Computed values

Formula; Method; Remark; Result
hexagonal WSe2(0001)/rhombohedral CaSnF6(01-12) heterointerface; r2SCAN+rVV10 with HSE06 band edges; -; "valence band offset of WSe2 with respect to CaSnF6 5.84 eV; conduction band offset of WSe2 with respect to CaSnF6 -0.716 eV"
1L α-In2Se3 (octahedral In down)/V(110) interface; r2SCAN+rVV10; the sheet didn't stay whole; "unrelaxed work of adhesion 5.62 J m⁻²; interface distance d 1.87 angstrom; contact work function 4.95 eV; sheet-induced vacuum level shift -0.489 eV"
Pmn21 Cu2MgSiS4(010) on Pnma SrV2O6(100); r2SCAN+rVV10 with HSE06 band edges; -; "valence band offset of Cu2MgSiS4 with respect to SrV2O6 2.93 eV; conduction band offset of Cu2MgSiS4 with respect to SrV2O6 1.83 eV"
tetragonal SrO2(001)/cubic BN(100) heterointerface, fit 2; r2SCAN+rVV10 with HSE06 band edges; -; "valence band offset of SrO2 with respect to BN 0.210 eV; conduction band offset of SrO2 with respect to BN -0.877 eV"
fcc Pt(111)/α-ThSiO4(100); r2SCAN+rVV10 with HSE06 band edges; this method failed a lab check: a barrier's change between two metals on one substrate; "n-SBH 3.66 eV; p-SBH 3.14 eV"
tetragonal MgF2(110)/β-BaO2H2(001) heterointerface; r2SCAN+rVV10 with HSE06 band edges; -; "valence band offset of MgF2 with respect to BaO2H2 -2.85 eV; conduction band offset of MgF2 with respect to BaO2H2 0.299 eV"
film of fcc Rh(110) on orthorhombic YF3(111); r2SCAN+rVV10; this method failed a lab check: work of separation; ideal work of separation (W_sep) 0.838 J m⁻²
C49-TiSi2 on ZnTe(001); r2SCAN with HSE06 band edges; "this method failed a lab check: a barrier's change between two contacts on one III–V crystal; this method failed a lab check: a barrier's change between two nitrides or other such compounds on Si or Ge"; "n-SBH 1.08 eV; p-SBH 0.878 eV"
film of hexagonal La(0001) on tetragonal Nb5Se4(100), fit 2; r2SCAN+rVV10; -; "ideal work of separation (W_sep) 1.53 J m⁻²; shortest film–substrate distance 2.91 angstrom; contact potential across the interface -0.711 eV"
film of tetragonal Mo3B2(100) on rhombohedral As(0001), fit 2; r2SCAN+rVV10; -; "ideal work of separation (W_sep) 2.69 J m⁻²; shortest film–substrate distance 2.13 angstrom; contact potential across the interface -0.481 eV"
rhombohedral KNdS2(10-14)/tetragonal BaTiO3(210) heterointerface; r2SCAN+rVV10 with HSE06 band edges; 4f levels left out; "valence band offset of KNdS2 with respect to BaTiO3 0.873 eV; conduction band offset of KNdS2 with respect to BaTiO3 0.661 eV"
TiSi contact on CdSe(0001); r²SCAN; -; specific interfacial energy 0.350 J m⁻²